* rhombohedral Zr3TaC2N2 (No. 166), +1.5% (0001) biaxial strain: r2SCAN meta-GGA lowest optical phonon at the zone centre (negative if imaginary) 109.0 cm⁻¹
* tetragonal IrAlO4 (No. 109): DFT (PBEsol) lowest optical phonon at the zone centre (negative if imaginary) 179.8 cm⁻¹
* cubic Li3Ga (No. 225), at 3 GPa: r2SCAN meta-GGA density of states within about 0.2 eV of the Fermi level 0.354 states/eV per atom, mean Fermi velocity 8.887 10⁵ m/s
* tetragonal ZrTiAg (No. 107), under uniaxial strain of -1% in the [100] direction: HSE06 hybrid DFT (remark: without LO-TO splitting) highest zone-center phonon 259 cm⁻¹